Computed values

Task: estimate the DFT-r2SCAN result for interstitial K in cubic aluminum phosphide.
Answer: distance between K and its nearest neighbor Al in the +1 charge state 2.60 angstrom